Simulation summary

Calculations on an O atom (neighbours Zn at 1.98 Å (which has 6 O), Zn at 2.00 Å (4 O), In at 2.17 Å (5 O), In at 2.18 Å (6 O)) in amorphous InGaZnO4 (cooled at 270 K/ps) (defect-free, quenched sample 7) with r2SCAN meta-GGA (remark: not checked against measurements; a learned potential made the glass) yield an O 1s BE shift (initial state only) vs. mean O BE of the defect-free film of 0.11 eV.